Computed values

Q: What does ωB97M-V//ωB97X-D3(BJ) give for the gas-phase oxidative addition Ru(Me-amd)2(CO) + Si2H6 → Ru(Me-amd)2(SiH3)2(CO) (Me-amd: N,N'-dimethylacetamidinate)?
A: The Eckart tunneling factor at the highest transition state (100 °C) is 1, the Eckart tunneling factor at the highest transition state (200 °C) is 1, the Eckart tunneling factor at the highest transition state (300 °C) is 1 and the Eckart tunneling factor at the highest transition state (400 °C) is 1.

Task: estimate the ωB97M-V//ωB97X-D3(BJ) result for the gas-phase protolysis SnClF3 + HF → SnF4 + HCl.
Answer: Eckart tunneling factor at the highest transition state (100 °C) 1.3, Eckart tunneling factor at the highest transition state (200 °C) 1.2, Eckart tunneling factor at the highest transition state (300 °C) 1.1 and Eckart tunneling factor at the highest transition state (400 °C) 1.1

Q: What does ωB97M-V//ωB97X-D3(BJ) give for the bimolecular gas-phase exchange SiH2I2 + In(CH3)3 → SiHI2CH3 + InH(CH3)2?
A: The Eckart tunneling factor at the highest transition state (100 °C) is 1, the Eckart tunneling factor at the highest transition state (200 °C) is 1, the Eckart tunneling factor at the highest transition state (300 °C) is 1 and the Eckart tunneling factor at the highest transition state (400 °C) is 1.

Task: estimate the ωB97M-V//ωB97X-D3(BJ) result for the bimolecular gas-phase exchange SiH3OCH3 + AlH3 → SiH4 + AlH2(CH3O).
Answer: Eckart tunneling factor at the highest transition state (100 °C) 1, Eckart tunneling factor at the highest transition state (200 °C) 1, Eckart tunneling factor at the highest transition state (300 °C) 1 and Eckart tunneling factor at the highest transition state (400 °C) 1

Task: estimate the ωB97M-V//ωB97X-D3(BJ) result for the bimolecular gas-phase exchange WH3Br2 + SiH4 → WH4Br + SiH3Br.
Answer: Eckart tunneling factor at the highest transition state (100 °C) 1, Eckart tunneling factor at the highest transition state (200 °C) 1, Eckart tunneling factor at the highest transition state (300 °C) 1 and Eckart tunneling factor at the highest transition state (400 °C) 1

Q: What does ωB97M-V//ωB97X-D3(BJ) give for the vapor-phase conversion of Ru(CO)3 into RuHF(CO)3 via HF oxidative addition?
A: The Eckart tunneling factor at the highest transition state (100 °C) is 1, the Eckart tunneling factor at the highest transition state (200 °C) is 1, the Eckart tunneling factor at the highest transition state (300 °C) is 1 and the Eckart tunneling factor at the highest transition state (400 °C) is 1.

Task: estimate the ωB97M-V//ωB97X-D3(BJ) result for the gas-phase CH3CH2I oxidative addition to Rh(Me-amd)(CO)2 (product Rh(Me-amd)(C2H5)I(CO)2) (Me-amd: N,N'-dimethylacetamidinate).
Answer: Eckart tunneling factor at the highest transition state (100 °C) 1.2, Eckart tunneling factor at the highest transition state (200 °C) 1.1, Eckart tunneling factor at the highest transition state (300 °C) 1.1 and Eckart tunneling factor at the highest transition state (400 °C) 1

Q: What does ωB97M-V//ωB97X-D3(BJ) give for the protonolysis reaction TaBr4Cl(g) + HCl(g) → TaBr3Cl2(g) + HBr(g)?
A: The Eckart tunneling factor at the highest transition state (100 °C) is 1.2, the Eckart tunneling factor at the highest transition state (200 °C) is 1.1, the Eckart tunneling factor at the highest transition state (300 °C) is 1.1 and the Eckart tunneling factor at the highest transition state (400 °C) is 1.1.

Q: What does ωB97M-V//ωB97X-D3(BJ) give for the gas-phase oxidative addition Co(CH2CHCH2)(CO)2 + CH3OH → CoH(CH2CHCH2)(CH3O)(CO)2?
A: The Eckart tunneling factor at the highest transition state (100 °C) is 1.9, the Eckart tunneling factor at the highest transition state (200 °C) is 1.5, the Eckart tunneling factor at the highest transition state (300 °C) is 1.3 and the Eckart tunneling factor at the highest transition state (400 °C) is 1.2.

Task: estimate the ωB97M-V//ωB97X-D3(BJ) result for the gas-phase protolysis SiH(N(CH3)2)3 + CH3SH → Si(N(CH3)2)3(SCH3) + H2.
Answer: Eckart tunneling factor at the highest transition state (100 °C) 1.7, Eckart tunneling factor at the highest transition state (200 °C) 1.4, Eckart tunneling factor at the highest transition state (300 °C) 1.2 and Eckart tunneling factor at the highest transition state (400 °C) 1.2

Task: estimate the ωB97M-V//ωB97X-D3(BJ) result for the gas-phase abstraction by H from Ir(N,N'-dimethylacetamidinate)(CO)2, giving Ir(CH3NC(CH3)NCH2)(CO)2 + H2 (Me-amd: N,N'-dimethylacetamidinate).
Answer: Eckart tunneling factor at the highest transition state (100 °C) 2.8, Eckart tunneling factor at the highest transition state (200 °C) 1.9, Eckart tunneling factor at the highest transition state (300 °C) 1.6 and Eckart tunneling factor at the highest transition state (400 °C) 1.4

Q: What does ωB97M-V//ωB97X-D3(BJ) give for the protonolysis channel of the gas-phase IrCl3 + HN(CH3)2 reaction leading to Ir(N(CH3)2)Cl2 + HCl?
A: The Eckart tunneling factor at the highest transition state (100 °C, triplet path) is 1, the Eckart tunneling factor at the highest transition state (200 °C, triplet path) is 1, the Eckart tunneling factor at the highest transition state (300 °C, triplet path) is 1 and the Eckart tunneling factor at the highest transition state (400 °C, triplet path) is 1.